Computed values

We ran r2SCAN ΔSCF on r2SCAN+rVV10 geometries on a surface Y atom (bonded to 5 O and F; 1.2 Å below the surface's top heavy atom; one of 7 alike) of fluorinated bixbyite Y$_2$O$_3$(111) with a bridging fluorine density of 3.1 × 10¹⁴ cm⁻² (remark: its lab check passed, but had no case like this; its calibration, in a metal, may not carry over; less sure for a transition metal in a compound) and found that its core-level Y 3d5/2 binding energy (from the vacuum level, calibrated to one measured line) is 161.37 eV. We ran r2SCAN ΔSCF on r2SCAN+rVV10 geometries on a surface Cu atom (bonded to 9 Cu, and to Br of the adsorbate; level with the adsorbate-free surface's top heavy atom; one of 3 alike) beside reacted HBr (split into Br (on Cu) and H (on Cu)) on bare Cu(111) surface (coverage = 1.14/nm2) (remark: other products may be lower) and found that its core-level Cu 2p3/2 binding energy (from the Fermi level, calibrated to one measured line) is 932.61 eV, its core-level Cu 2p3/2 binding-energy shift (relative to the substrate's own line) is -0.19 eV, its initial-state part of the Cu 2p3/2 shift (relative to the substrate's own line) is -0.31 eV and its final-state (screening) part of the Cu 2p3/2 shift (relative to the substrate's own line) is 0.12 eV. When the aqueous oxidation of the Si-H bond of Si(SiH3)3-H (a cluster model of silicon) by H2O2 with H3O⁺ (+3 explicit H2O, [preassociated etchant] = 1 M, one-step oxidation) is calculated with LC-ωPBE-D3(BJ)/SMD//B3LYP-D4 (remark: this method missed its lab check), the Gibbs energy of the reactant complex relative to the separated reactants (25 °C) is 19.2 kJ/mol, the Gibbs energy of the transition state relative to the separated reactants (Si-O forms, H-O forms, Si-H breaks, O-O breaks and 2 H transfers, 25 °C) is 160.8 kJ/mol and the Gibbs energy of the product complex relative to the separated reactants (25 °C) is -386.4 kJ/mol. We ran HSE06 on r2SCAN geometries on an O atom (bonded to 1 In and 2 Ga; 2.62 Å from the defect) at interstitial H (charge -1; as H on metal; nearest metals Zn at 1.6 Å, In at 2.1 Å, Zn at 2.8 Å, In at 3.0 Å and Ga at 3.3 Å) in amorphous InGaZnO4 (remark: such values missed their lab check; a learned potential made the glass; usually not the lowest form at this charge) and found that its quadrupole coupling C_Q of ¹⁷O is 6.92 MHz.